DFT results

Task: estimate the r2SCAN+rVV10 on rescaled rev-vdW-DF2 geometries result for N in place of one Mo atom 0.7 Å below the stepped Mo(321) surface (N relaxes off the site) (remark: the same calculation in rev-vdW-DF2 missed its lab check on pure metals; metastable, as the impurity lies lower away from the site).
Answer: reaction energy of N-for-Mo substitution by NH₃ gas, with 3/2 H₂(g) and solid Mo as by-products 0.60 eV and E_seg (vs. equivalent site 4.0 Å deep, negative when this site is preferred) -2.01 eV

Q: What does r2SCAN+rVV10 on rescaled rev-vdW-DF2 geometries give for As_Si in TaSi₂(101̄2) (Si termination, depth 0.4 Å) (remark: the same calculation in rev-vdW-DF2 missed its lab check on pure metals)?
A: The reaction energy of As-for-Si substitution by AsH₃ gas, with 3/2 H₂(g) and solid Si as by-products is -1.51 eV and the E_seg (vs. equivalent site 4.2 Å deep, negative when this site is preferred) is -1.34 eV.

Q: What does BEEF-vdW on rescaled rev-vdW-DF2 geometries give for substitutional Pt at the Mo site 1.1 Å below the Si-terminated (112) surface of tetragonal MoSi₂ (remark: the same calculation in rev-vdW-DF2 missed its lab check on pure metals)?
A: The substitutional energy of Pt at the Mo site (μ_Pt and μ_Mo from the pure solids) is 0.44 eV and the E_seg (vs. equivalent site 5.0 Å deep, negative when this site is preferred) is -0.99 eV.

Q: What does r2SCAN+rVV10 on rescaled rev-vdW-DF2 geometries give for substitutional Mg at the Ni site 4.2 Å below the Al/Ni-terminated NiAl(110) surface (remark: the same calculation in rev-vdW-DF2 missed its lab check on pure metals)?
A: The energy to replace one nickel atom with magnesium, using solid magnesium and ferromagnetic solid nickel as reservoirs is 2.19 eV.